Relaxed structures from a DFT study of Pt on Se's site in free-standing monolayer InSe

They can include metastable forms and reference structures, such as a clean host or a free molecule. Learned potentials proposed many of the starting structures, and made any amorphous part.

A slab (In72PtSe71, charge +2), relaxed in r2SCAN+rVV10:
144
Lattice="24.0428 0 0 -12.0214 20.8217 0 0 0 21" pbc="T T F"
Se 0.085 2.279 7.666
Se 4.079 2.29 7.839
Se 19.99 2.368 7.788
Se -2.059 5.823 7.783
Se 2.053 5.787 7.813
Se -9.951 19.636 7.839
Se 10.05 19.645 7.814
Se 8.049 2.313 7.912
Se 12.039 2.324 7.933
Se 16.031 2.339 7.914
Se 6.018 5.791 7.912
Se 10.004 5.792 7.918
Se 13.988 5.793 7.896
Se 17.994 5.822 7.906
Se -4.016 9.259 7.925
Se 0.005 9.315 7.873
Se 4.014 9.267 7.929
Se 8.009 9.268 7.929
Se 12.009 9.275 7.923
Se 16.014 9.303 7.897
Se -5.999 12.723 7.938
Se -1.995 12.735 7.922
Se 2.014 12.736 7.941
Se 6.012 12.737 7.941
Se 10.015 12.741 7.927
Se 14.024 12.752 7.918
Se -7.985 16.185 7.912
Se -3.981 16.189 7.924
Se 0.017 16.198 7.931
Se 4.014 16.2 7.936
Se 8.019 16.203 7.923
Se 12.031 16.205 7.908
Se -5.962 19.649 7.897
Se -1.976 19.664 7.922
Se 2.009 19.672 7.917
Se 5.975 19.654 7.871
In 20.046 0.029 8.939
In -1.926 3.445 8.855
In -0.004 6.94 8.934
In 0.059 -0.001 9.024
In 2.048 3.44 9.022
In -7.965 20.806 9.146
In 8.044 -0.001 9.192
In 12.031 0.009 9.206
In 16.015 0.02 9.176
In 6.045 3.468 9.168
In 10.032 3.484 9.204
In 14.021 3.5 9.204
In 18.014 3.513 9.16
In 4.025 6.948 9.175
In 8.016 6.956 9.2
In 11.996 6.961 9.193
In 15.957 6.996 9.152
In 20.005 6.951 9.165
In -2.013 10.433 9.182
In 2.02 10.428 9.199
In 6.022 10.425 9.215
In 10.011 10.428 9.207
In 14.006 10.443 9.194
In 18.014 10.42 9.211
In -8.008 13.883 9.205
In -3.998 13.888 9.211
In 0.004 13.893 9.211
In 4.016 13.891 9.221
In 8.02 13.886 9.212
In 12.021 13.893 9.198
In -9.987 17.344 9.166
In -5.984 17.346 9.193
In 6.017 17.35 9.192
In -1.989 17.356 9.207
In 2.008 17.364 9.207
In 10.031 17.352 9.169
In -1.556 3.236 11.596
In 0.278 7.052 11.717
In 8.07 20.552 11.721
In 0.092 0.04 11.814
In 2.03 3.392 11.812
In 18.009 3.625 11.948
In 15.876 7.041 11.929
In -7.968 20.808 11.934
In 8.044 -0.001 11.978
In 12.044 0.011 11.992
In 16.044 0.038 11.957
In 6.036 3.465 11.956
In 10.034 3.483 11.991
In 14.045 3.505 11.996
In 4.021 6.928 11.971
In 19.907 6.894 11.954
In 8.002 6.955 11.988
In 11.97 6.963 11.981
In -2.015 10.397 11.964
In 2.021 10.416 11.992
In 6.014 10.421 12.003
In 10.004 10.432 11.994
In 18.022 10.394 12.002
In 13.991 10.463 11.982
In -8.006 13.881 11.993
In -3.994 13.874 11.997
In -0.002 13.884 11.997
In 4.015 13.89 12.009
In 8.02 13.895 12
In 12.015 13.905 11.986
In -5.983 17.345 11.979
In -9.989 17.352 11.954
In -1.987 17.355 11.994
In 2.012 17.372 11.993
In 6.025 17.352 11.985
In 10.046 17.364 11.965
Pt 0.151 2.243 13.195
Se 3.991 2.31 13.198
Se 16.117 2.348 13.247
Se 1.93 5.697 13.177
Se 17.861 5.894 13.235
Se -0.026 9.145 13.222
Se -3.98 9.176 13.249
Se -10.012 19.7 13.197
Se -5.993 19.668 13.245
Se 6.1 19.761 13.215
Se 10.068 19.788 13.175
Se 8.022 2.316 13.254
Se 12.055 2.329 13.264
Se 20.34 3.055 13.312
Se -2.491 5.152 13.334
Se 5.987 5.769 13.253
Se 9.99 5.793 13.273
Se 13.975 5.813 13.266
Se 3.996 9.228 13.265
Se 8.006 9.261 13.277
Se 12.008 9.274 13.26
Se 15.987 9.3 13.27
Se -5.997 12.707 13.268
Se -1.992 12.685 13.269
Se 2 12.71 13.277
Se 6.016 12.737 13.283
Se 10.02 12.749 13.275
Se 14.013 12.764 13.273
Se -8.002 16.207 13.255
Se -3.988 16.188 13.27
Se 0.022 16.197 13.273
Se 4.029 16.226 13.275
Se 8.042 16.239 13.262
Se 12.033 16.243 13.25
Se -1.977 19.672 13.268
Se 2.054 19.695 13.263

A slab (In72PtSe71, charge +2), relaxed in r2SCAN+rVV10:
144
Lattice="24.0428 0 0 -12.0214 20.8217 0 0 0 21" pbc="T T F"
Se -5.974 12.697 7.675
Se -8.077 16.226 7.741
Se -3.927 16.155 7.691
Se -0.021 2.353 7.826
Se 8.015 2.351 7.832
Se -2.009 5.8 7.843
Se -3.994 9.247 7.827
Se 0.034 9.228 7.838
Se 16.012 9.244 7.838
Se -1.94 12.68 7.783
Se 13.99 12.698 7.811
Se 0.044 16.167 7.823
Se -1.967 19.635 7.804
Se -10.066 19.689 7.848
Se -6.073 19.691 7.751
Se 9.968 19.658 7.828
Se 3.995 2.304 7.867
Se 12.019 2.31 7.875
Se 16.012 2.312 7.866
Se 20.014 2.32 7.851
Se 2.016 5.769 7.87
Se 6.018 5.78 7.867
Se 10.023 5.78 7.886
Se 14.018 5.782 7.879
Se 18.02 5.786 7.853
Se 4.032 9.238 7.865
Se 8.029 9.245 7.876
Se 12.022 9.248 7.877
Se 2.043 12.701 7.851
Se 6.035 12.713 7.873
Se 10.026 12.721 7.869
Se 4.029 16.179 7.86
Se 8.022 16.19 7.876
Se 12.015 16.208 7.859
Se 1.998 19.656 7.86
Se 5.984 19.657 7.856
In -5.968 17.314 8.821
In -7.983 13.871 8.87
In -4.02 20.804 8.911
In -6.009 10.415 9.041
In -3.971 13.83 8.969
In 3.96 0.002 9.114
In 16.021 0.001 9.141
In 19.998 0.008 9.124
In 23.956 0.046 9.08
In 1.978 3.467 9.144
In 5.995 3.479 9.13
In 10.03 3.475 9.149
In 18.017 3.475 9.136
In 22.01 3.492 9.12
In 0.003 6.927 9.133
In 4.012 6.935 9.149
In 16.03 6.936 9.141
In 20.028 6.938 9.121
In -1.97 10.379 9.098
In 2.026 10.389 9.133
In 14.026 10.395 9.135
In 0.036 13.85 9.103
In 4.032 13.868 9.144
In 12.016 13.889 9.122
In -1.964 17.309 9.061
In 2.033 17.337 9.125
In 6.015 17.351 9.146
In 10.003 17.37 9.146
In 13.994 17.382 9.109
In 0.014 20.819 9.131
In 14.029 3.472 9.155
In 8.015 6.94 9.155
In 12.025 6.94 9.162
In 6.024 10.402 9.152
In 10.02 10.409 9.153
In 8.023 13.878 9.155
In 16.226 13.499 11.644
In -5.741 17.151 11.575
In 8.296 0.109 11.693
In -5.98 10.458 11.842
In -3.998 13.756 11.756
In 16.008 0.002 11.929
In 19.968 0.013 11.912
In 23.854 0.108 11.855
In 1.983 3.446 11.936
In 5.993 3.448 11.911
In 10.037 3.474 11.942
In 14.028 3.478 11.944
In 18.009 3.48 11.924
In 21.989 3.521 11.907
In 0.006 6.921 11.921
In 4.016 6.924 11.936
In 8.013 6.936 11.941
In 16.038 6.953 11.93
In 20.015 6.952 11.908
In -1.965 10.371 11.883
In 2.028 10.386 11.92
In 6.029 10.401 11.939
In 10.032 10.422 11.938
In 14.049 10.414 11.93
In 0.024 13.847 11.891
In 4.033 13.865 11.931
In 8.046 13.881 11.942
In 12.072 13.912 11.903
In -1.946 17.279 11.852
In 2.038 17.329 11.911
In 6.024 17.35 11.934
In 10.025 17.377 11.937
In -10.081 17.523 11.897
In -8.187 20.781 11.902
In 0.022 20.811 11.926
In 12.032 6.949 11.95
Se -2.02 12.696 13.139
Se 14.174 12.822 13.138
Se -3.965 16.074 13.107
Se 4.02 2.236 13.196
Se 7.987 2.212 13.179
Se 12.014 2.29 13.216
Se 16.017 2.311 13.214
Se 20.013 2.325 13.19
Se -0.06 2.362 13.2
Se 6.019 5.738 13.21
Se -2.027 5.82 13.2
Se 2.013 5.755 13.204
Se 10.018 5.77 13.222
Se 14.036 5.796 13.219
Se 18.029 5.796 13.205
Se 0.016 9.236 13.194
Se 4.026 9.235 13.211
Se 8.039 9.248 13.218
Se -4.016 9.298 13.158
Se 12.053 9.283 13.217
Se 16.08 9.303 13.18
Pt -5.929 12.725 13.166
Se 2.011 12.706 13.191
Se 6.041 12.718 13.213
Se 10.091 12.747 13.202
Se 0.017 16.166 13.172
Se 4.023 16.181 13.208
Se 8.043 16.199 13.211
Se 12.093 16.22 13.196
Se -2.06 19.598 13.158
Se 1.982 19.639 13.206
Se 5.974 19.663 13.212
Se 9.948 19.689 13.201
Se -10.24 19.793 13.177
Se -7.797 16.969 13.325
Se -6.57 19.06 13.322

A slab (In72PtSe71, charge +2), relaxed in r2SCAN+rVV10:
144
Lattice="24.0428 0 0 -12.0214 20.8217 0 0 0 21" pbc="T T F"
Se 0.011 2.32 7.767
Se 4.027 2.306 7.834
Se -1.999 5.812 7.841
Se 2.007 5.806 7.833
Se 0.012 9.261 7.841
Se -9.991 19.655 7.842
Se -5.998 19.671 7.84
Se 8.019 2.313 7.862
Se 12.03 2.315 7.866
Se 16.025 2.318 7.874
Se 20.025 2.319 7.889
Se 6.008 5.783 7.892
Se 10.029 5.779 7.92
Se 14.038 5.784 7.879
Se 18.032 5.798 7.862
Se -4.008 9.252 7.864
Se 4.01 9.259 7.861
Se 8.015 9.267 7.918
Se 12.036 9.263 7.9
Se 16.029 9.255 7.859
Se -6.026 12.716 7.907
Se -1.995 12.716 7.932
Se 2.027 12.72 7.873
Se 6.017 12.73 7.864
Se 10.025 12.735 7.878
Se 14.026 12.725 7.858
Se -8.016 16.195 7.862
Se -4.01 16.207 7.929
Se 0.017 16.205 7.917
Se 4.014 16.191 7.853
Se 8.016 16.189 7.875
Se 12.033 16.187 7.863
Se -1.996 19.686 7.871
Se 2.004 19.672 7.853
Se 5.994 19.656 7.873
Se 10.017 19.653 7.891
In 0.031 0.027 9.064
In 4.025 0.001 9.125
In 8.008 0.004 9.142
In 12.037 0.009 9.148
In 16.016 0.004 9.142
In -1.966 3.484 9.064
In 2.007 3.473 9.055
In 6.012 3.455 9.136
In 18.015 3.494 9.136
In -4.004 6.939 9.138
In 8.011 6.94 9.147
In 0.009 6.954 9.125
In 3.994 6.951 9.137
In -1.993 10.367 9.142
In 2.006 10.402 9.142
In -4.022 13.874 9.144
In 0.038 13.875 9.143
In 4.025 13.89 9.148
In 6.008 17.339 9.142
In 10.029 17.325 9.137
In -10.016 17.354 9.138
In -6.043 17.382 9.142
In -1.991 17.387 9.143
In 2.045 17.375 9.145
In 7.997 20.813 9.121
In 10.024 3.442 9.151
In 14.023 3.472 9.152
In 12.048 6.945 9.152
In 16.035 6.953 9.15
In 5.989 10.43 9.151
In 10.034 10.432 9.152
In 14.05 10.426 9.154
In 18.028 10.384 9.152
In 8.014 13.877 9.152
In 12.035 13.879 9.15
In 16.003 13.892 9.152
In 1.938 3.433 11.842
In 4.015 0.006 11.911
In 8.003 0.006 11.928
In 12.037 0.009 11.934
In 16.021 0.005 11.929
In 0.032 0.117 11.855
In -1.887 3.44 11.855
In 10.017 3.441 11.939
In 5.992 3.455 11.926
In 14.029 3.471 11.939
In 18.035 3.494 11.928
In -3.994 6.92 11.926
In 0.009 6.943 11.911
In 3.984 6.932 11.926
In 8.008 6.938 11.939
In 12.048 6.944 11.942
In 16.039 6.951 11.937
In -1.991 10.361 11.93
In 2.005 10.397 11.928
In 5.985 10.425 11.939
In 10.033 10.433 11.942
In 14.052 10.427 11.941
In 18.033 10.38 11.939
In -4.021 13.874 11.939
In 0.038 13.873 11.936
In 4.025 13.89 11.934
In 8.016 13.883 11.939
In 12.035 13.883 11.936
In 16.002 13.898 11.939
In 6.012 17.342 11.929
In 10.039 17.341 11.928
In -10.028 17.371 11.926
In -6.047 17.386 11.93
In -1.992 17.388 11.935
In 2.046 17.376 11.933
In 8.006 20.818 11.915
Se 20.093 2.331 13.115
Se -1.994 12.71 13.146
Se -4.015 16.211 13.148
Se 10.061 19.706 13.113
Pt 0.025 2.328 13.204
Se 3.955 2.32 13.168
Se 7.997 2.313 13.21
Se 12.029 2.314 13.22
Se 16.046 2.317 13.199
Se -1.975 5.746 13.166
Se 1.983 5.736 13.169
Se 5.997 5.776 13.18
Se 10.025 5.778 13.171
Se 14.042 5.783 13.211
Se 18.043 5.79 13.211
Se -3.998 9.233 13.21
Se 0.013 9.239 13.217
Se 3.999 9.239 13.212
Se 8.012 9.264 13.172
Se 12.036 9.263 13.194
Se 16.033 9.252 13.232
Se -6.025 12.717 13.18
Se 2.025 12.714 13.203
Se 6.015 12.73 13.221
Se 10.025 12.739 13.212
Se 14.025 12.73 13.233
Se -8.027 16.213 13.211
Se 0.017 16.205 13.16
Se 4.019 16.195 13.223
Se 8.026 16.207 13.199
Se 12.033 16.2 13.21
Se -10.036 19.708 13.164
Se -6.018 19.683 13.218
Se -2.002 19.689 13.205
Se 2.01 19.674 13.223
Se 6.013 19.666 13.185

A slab (In72PtSe71), relaxed in r2SCAN+rVV10:
144
Lattice="24.0428 0 0 -12.0214 20.8217 0 0 0 21" pbc="T T F"
Se 0 2.313 7.773
Se 4.017 2.307 7.853
Se 8.014 2.314 7.885
Se 12.021 2.315 7.889
Se 16.028 2.314 7.885
Se 20.025 2.307 7.852
Se -2.004 5.795 7.854
Se 2.003 5.795 7.852
Se 6.012 5.784 7.879
Se 10.018 5.784 7.889
Se 14.024 5.784 7.889
Se 18.03 5.784 7.88
Se -4.009 9.253 7.885
Se -0.001 9.26 7.872
Se 4.008 9.253 7.885
Se 8.014 9.254 7.889
Se 12.021 9.254 7.891
Se 16.028 9.254 7.89
Se -6.012 12.723 7.889
Se -2.005 12.725 7.883
Se 2.004 12.725 7.883
Se 6.011 12.723 7.888
Se 10.018 12.723 7.889
Se 14.025 12.723 7.889
Se -8.016 16.193 7.885
Se -4.007 16.193 7.883
Se 0 16.194 7.885
Se 4.006 16.193 7.883
Se 8.015 16.193 7.885
Se 12.021 16.193 7.88
Se -10.008 19.659 7.854
Se -6.006 19.661 7.872
Se -2.002 19.664 7.883
Se 2.001 19.664 7.883
Se 6.005 19.661 7.873
Se 10.007 19.659 7.852
In -0.001 0.02 9.085
In 4.008 -0.002 9.142
In 20.033 -0.002 9.14
In -1.986 3.459 9.084
In 1.986 3.46 9.083
In 0 6.943 9.142
In 12.021 -0.001 9.16
In 6.003 3.469 9.151
In 10.016 3.469 9.163
In 14.026 3.47 9.164
In 18.039 3.468 9.151
In -4.003 6.934 9.152
In 4.002 6.934 9.151
In 8.012 6.939 9.161
In 12.021 6.94 9.165
In 16.03 6.939 9.162
In -6.01 10.409 9.164
In -2.002 10.411 9.156
In 2.001 10.411 9.155
In 6.009 10.409 9.163
In 10.017 10.411 9.165
In 14.025 10.411 9.166
In -8.015 13.882 9.164
In -4.007 13.881 9.16
In 0 13.88 9.159
In 4.006 13.881 9.16
In 8.014 13.882 9.163
In 12.021 13.883 9.162
In -10.021 17.358 9.151
In -6.01 17.352 9.155
In -2.004 17.351 9.159
In 2.003 17.351 9.159
In 6.009 17.352 9.155
In 10.02 17.358 9.151
In -4.009 20.819 9.155
In 4.007 20.819 9.156
In 4.001 0.004 11.927
In 8.008 -0.001 11.94
In 12.021 -0.001 11.945
In 16.034 -0.001 11.94
In 20.042 0.004 11.926
In 0 0.105 11.871
In -1.914 3.417 11.869
In 1.912 3.417 11.868
In 5.982 3.468 11.937
In 10.01 3.468 11.948
In 14.032 3.468 11.949
In 18.06 3.468 11.937
In -3.993 6.917 11.938
In 0 6.932 11.928
In 3.991 6.916 11.937
In 8.008 6.937 11.946
In 16.033 6.937 11.947
In -6.007 10.405 11.949
In -2.001 10.406 11.94
In 2 10.406 11.94
In 6.006 10.405 11.948
In -8.017 13.888 11.949
In -4.007 13.881 11.945
In 0 13.879 11.944
In 4.006 13.881 11.945
In 8.016 13.888 11.948
In 12.021 13.887 11.947
In -10.031 17.375 11.937
In -6.014 17.356 11.94
In -2.006 17.352 11.944
In 2.005 17.352 11.944
In 6.013 17.356 11.94
In 10.03 17.377 11.937
In 12.021 6.938 11.95
In 10.016 10.411 11.95
In 14.026 10.411 11.951
Pt 0 2.315 13.227
Se 3.953 2.319 13.187
Se 7.994 2.314 13.211
Se 12.021 2.313 13.219
Se 16.049 2.314 13.212
Se 20.089 2.318 13.187
Se -1.982 5.734 13.186
Se 1.981 5.734 13.187
Se 6.001 5.778 13.216
Se 10.013 5.782 13.223
Se 14.028 5.782 13.223
Se 18.041 5.778 13.217
Se -3.999 9.236 13.213
Se -0.001 9.241 13.212
Se 3.998 9.235 13.211
Se 8.011 9.251 13.223
Se 12.021 9.254 13.224
Se 16.031 9.251 13.223
Se -6.012 12.724 13.22
Se -2.004 12.72 13.218
Se 2.003 12.719 13.218
Se 6.011 12.724 13.219
Se 10.018 12.727 13.223
Se 14.023 12.728 13.223
Se -8.025 16.211 13.212
Se -4.011 16.196 13.218
Se 0 16.194 13.218
Se 4.011 16.196 13.218
Se 8.025 16.211 13.212
Se 12.021 16.205 13.217
Se -10.05 19.708 13.186
Se -6.022 19.67 13.212
Se -2.008 19.667 13.218
Se 2.007 19.667 13.218
Se 6.021 19.671 13.212
Se 10.048 19.708 13.186

A slab (In72PtSe71), relaxed in r2SCAN+rVV10:
144
Lattice="24.0428 0 0 -12.0214 20.8217 0 0 0 21" pbc="T T F"
Se 0.001 2.314 7.771
Se 4.018 2.307 7.854
Se 8.015 2.314 7.888
Se 12.022 2.315 7.892
Se 16.028 2.315 7.887
Se 20.026 2.307 7.854
Se -2.004 5.795 7.855
Se 2.004 5.796 7.855
Se 6.012 5.785 7.883
Se 10.018 5.784 7.893
Se 14.025 5.784 7.893
Se 18.031 5.785 7.882
Se -4.008 9.254 7.888
Se 0 9.261 7.875
Se 4.008 9.254 7.888
Se 8.015 9.254 7.893
Se 12.022 9.254 7.895
Se 16.028 9.254 7.893
Se -6.012 12.723 7.893
Se -2.004 12.726 7.886
Se 2.004 12.726 7.886
Se 6.012 12.723 7.892
Se 10.018 12.723 7.892
Se 14.025 12.724 7.893
Se -8.014 16.193 7.887
Se -4.006 16.193 7.886
Se 0 16.195 7.888
Se 4.006 16.193 7.885
Se 8.015 16.194 7.887
Se 12.022 16.193 7.882
Se -10.008 19.659 7.855
Se -6.005 19.661 7.875
Se -2.002 19.665 7.886
Se 2.002 19.665 7.885
Se 6.005 19.661 7.874
Se 10.007 19.659 7.854
In 0 0.022 9.085
In 4.009 -0.001 9.143
In 20.033 -0.002 9.142
In -1.985 3.459 9.086
In 1.986 3.46 9.085
In 0 6.943 9.143
In 8.013 -0.002 9.158
In 12.021 -0.001 9.163
In 16.029 -0.002 9.157
In 6.004 3.469 9.154
In 10.017 3.47 9.167
In 14.027 3.47 9.167
In 18.04 3.469 9.153
In -4.003 6.935 9.154
In 4.003 6.935 9.154
In 8.013 6.939 9.166
In 12.022 6.94 9.169
In 16.031 6.939 9.165
In -6.009 10.41 9.167
In -2.002 10.411 9.158
In 2.002 10.411 9.158
In 6.01 10.41 9.167
In 10.018 10.411 9.169
In 14.025 10.411 9.17
In -8.015 13.883 9.167
In -4.007 13.881 9.164
In 0 13.881 9.162
In 4.007 13.881 9.163
In 8.015 13.883 9.167
In 12.021 13.883 9.165
In -10.02 17.358 9.153
In -6.01 17.353 9.158
In -2.004 17.351 9.162
In 2.004 17.352 9.162
In 6.01 17.353 9.157
In 10.021 17.358 9.153
In 4 0.004 11.928
In 8.008 0 11.943
In 12.021 0 11.948
In 16.034 0 11.942
In 20.042 0.003 11.928
In -0.001 0.106 11.871
In -1.912 3.417 11.871
In 1.913 3.418 11.87
In 5.983 3.468 11.94
In 18.06 3.469 11.939
In -3.992 6.917 11.939
In 0 6.932 11.928
In 3.992 6.917 11.94
In -2 10.406 11.943
In 2 10.406 11.943
In -4.007 13.881 11.948
In 0 13.879 11.947
In 4.007 13.881 11.948
In 12.021 13.887 11.95
In -10.03 17.376 11.939
In -6.013 17.356 11.943
In -2.005 17.352 11.947
In 2.005 17.352 11.947
In 6.013 17.356 11.942
In 10.031 17.376 11.939
In 10.011 3.469 11.952
In 14.033 3.469 11.952
In 8.009 6.937 11.951
In 12.021 6.939 11.954
In 16.034 6.937 11.95
In -6.006 10.405 11.952
In 6.006 10.405 11.952
In 10.017 10.411 11.954
In 14.026 10.411 11.954
In -8.017 13.888 11.952
In 8.017 13.888 11.951
Pt 0.001 2.314 13.229
Se 3.953 2.319 13.188
Se 7.994 2.315 13.215
Se 12.022 2.314 13.223
Se 16.049 2.315 13.214
Se 20.09 2.318 13.187
Se -1.982 5.734 13.187
Se 1.981 5.734 13.188
Se 6.001 5.778 13.219
Se 10.014 5.783 13.227
Se 14.029 5.783 13.227
Se 18.042 5.778 13.219
Se -3.998 9.236 13.216
Se 0 9.241 13.215
Se 3.998 9.236 13.215
Se 8.012 9.251 13.227
Se 12.021 9.254 13.228
Se 16.031 9.251 13.227
Se -6.011 12.724 13.223
Se -2.004 12.72 13.221
Se 2.004 12.72 13.221
Se 6.011 12.724 13.223
Se 10.019 12.728 13.226
Se 14.024 12.728 13.226
Se -8.025 16.212 13.215
Se -4.011 16.197 13.221
Se 0 16.195 13.221
Se 4.012 16.197 13.22
Se 8.026 16.212 13.214
Se 12.021 16.206 13.219
Se -10.05 19.709 13.187
Se -6.022 19.671 13.215
Se -2.008 19.667 13.221
Se 2.008 19.667 13.22
Se 6.021 19.671 13.214
Se 10.049 19.709 13.187

A slab (In72PtSe71, charge +1, net moment 1 μB), relaxed in r2SCAN+rVV10:
144
Lattice="24.0428 0 0 -12.0214 20.8217 0 0 0 21" pbc="T T F"
Se 0.013 2.322 7.774
Se 4.031 2.308 7.836
Se -2 5.814 7.849
Se 2.01 5.809 7.835
Se 8.019 2.317 7.874
Se 12.022 2.317 7.878
Se 16.019 2.319 7.88
Se 20.023 2.321 7.896
Se 6.015 5.787 7.872
Se 10.021 5.786 7.892
Se 14.026 5.789 7.879
Se 18.029 5.8 7.873
Se -4.008 9.259 7.872
Se 0.005 9.266 7.858
Se 4.012 9.258 7.873
Se 8.016 9.258 7.889
Se 12.025 9.257 7.89
Se 16.029 9.258 7.878
Se -6.015 12.723 7.889
Se -2.002 12.725 7.896
Se 2.011 12.725 7.881
Se 6.013 12.723 7.876
Se 10.022 12.723 7.878
Se 14.029 12.723 7.877
Se -8.009 16.192 7.871
Se -4.006 16.197 7.894
Se 0.005 16.198 7.893
Se 4.001 16.188 7.865
Se 8.012 16.183 7.887
Se 12.033 16.183 7.878
Se -9.992 19.656 7.853
Se -5.998 19.663 7.856
Se -2 19.672 7.881
Se 1.996 19.665 7.865
Se 5.99 19.654 7.892
Se 10.018 19.655 7.905
In 0.035 0.031 9.077
In 4.03 0.005 9.131
In 8.013 0.005 9.148
In 16.001 0.006 9.15
In -1.964 3.487 9.071
In 2.014 3.478 9.06
In 6.013 3.473 9.141
In 18.009 3.495 9.143
In -4.005 6.949 9.145
In 4.01 6.943 9.141
In 0.014 6.957 9.131
In -1.999 10.401 9.149
In 2.007 10.407 9.149
In -10.006 17.349 9.145
In 5.997 17.328 9.15
In 10.027 17.32 9.143
In -6.016 17.362 9.149
In 7.996 20.817 9.127
In 12.025 0.006 9.154
In 10.018 3.469 9.157
In 14.014 3.481 9.159
In 8.013 6.942 9.155
In 12.026 6.944 9.16
In 16.022 6.951 9.157
In 6.009 10.413 9.158
In 10.021 10.413 9.16
In 14.03 10.414 9.161
In 18.031 10.406 9.158
In -4.012 13.879 9.154
In 0.011 13.879 9.152
In 4.014 13.88 9.155
In 8.016 13.862 9.159
In 12.027 13.866 9.157
In 16.024 13.884 9.158
In -2.001 17.362 9.152
In 2.014 17.359 9.153
In 1.95 3.442 11.845
In 4.02 0.01 11.917
In 8.007 0.006 11.934
In 12.024 0.006 11.94
In 16.006 0.007 11.934
In 20.026 0 11.921
In 0.037 0.123 11.867
In -1.887 3.445 11.86
In 5.992 3.474 11.928
In 10.011 3.467 11.944
In 14.02 3.48 11.944
In 18.028 3.495 11.932
In -3.996 6.931 11.932
In 0.013 6.945 11.917
In 4 6.924 11.928
In 8.009 6.939 11.942
In 12.025 6.942 11.947
In 16.025 6.949 11.942
In -1.997 10.395 11.934
In 2.005 10.401 11.934
In 6.004 10.407 11.944
In 10.019 10.413 11.947
In 14.031 10.415 11.947
In 18.035 10.401 11.944
In -8.021 13.889 11.944
In -4.012 13.879 11.941
In 0.011 13.877 11.94
In 4.014 13.88 11.94
In 8.018 13.868 11.944
In 12.026 13.871 11.942
In 6.001 17.332 11.935
In 10.036 17.337 11.933
In -10.018 17.367 11.932
In -6.021 17.366 11.934
In -2.002 17.363 11.94
In 2.016 17.36 11.939
Se 20.091 2.333 13.121
Se 10.06 19.705 13.113
Pt 0.031 2.339 13.205
Se 3.959 2.322 13.178
Se 7.995 2.317 13.209
Se 12.021 2.316 13.219
Se 16.039 2.319 13.206
Se -1.977 5.748 13.171
Se 1.987 5.74 13.179
Se 6.002 5.78 13.21
Se 10.016 5.784 13.21
Se 14.03 5.787 13.223
Se 18.039 5.792 13.212
Se -3.998 9.241 13.213
Se 0.004 9.243 13.212
Se 4.001 9.236 13.211
Se 8.012 9.254 13.213
Se 12.025 9.257 13.216
Se 16.032 9.255 13.225
Se -6.014 12.723 13.209
Se -2.001 12.718 13.194
Se 2.01 12.717 13.208
Se 6.011 12.723 13.221
Se 10.022 12.726 13.225
Se 14.028 12.727 13.226
Se -8.021 16.21 13.214
Se -4.012 16.201 13.195
Se 0.005 16.198 13.198
Se 4.006 16.192 13.225
Se 8.022 16.201 13.2
Se 12.033 16.196 13.208
Se -10.033 19.706 13.169
Se -6.017 19.675 13.213
Se -2.006 19.675 13.208
Se 2.002 19.667 13.224
Se 6.008 19.665 13.179
